| compound | space group | system | method | remark | result | expt. |
|---|---|---|---|---|---|---|
| ZrMo2O8 (zirconium molybdenum oxide) | C2/c | - | r²SCAN | - | calculated VBM–CBM gap 3.32 eV | - |
| PbSi6C | P-42m | - | HSE06 | doubtful: it includes the strain energy of another functional's geometry | ΔHf 0.43 eV/atom | - |
| SrGa2O4 (strontium gallium oxide) | P2_1 | - | PBEsol | - | static k value 10.2 | SrGa2O4 (phase not stated): static permittivity = 9.2 (ceramic, at microwave frequency, sintered at 1275 C) |
| ordered AlP0.8As0.2 | I-4m2 | external pressure of 4 GPa | PBEsol | without LO-TO splitting | ω_max(Γ) 487 cm⁻¹ | - |
| ordered In0.75Al0.25P0.75As0.25 | Cm | - | PBEsol | without LO-TO splitting | ω_max(Γ) 409 cm⁻¹ | - |
| CuC2N3 | Cmcm | +2% (001) biaxial strain | TPSS | - | calculated VBM–CBM gap 2.67 eV | - |
| CaAg3Al2 | Cmmm | - | HSEsol+SOC | - | V/N 19.2 Å3/atom | - |
| intermetallic SrMg5Pd2 | Immm | - | r²SCAN | - | unit-cell edge length a 4.321 Å; lattice parameter b 8.168 Å; lattice parameter c 10.39 Å; ρ 3.823 g cm⁻³; avg. NN distance rNN 2.760 Å; mean interatomic distance between magnesium and its 2 nearest neighbouring atoms 2.723 Å | - |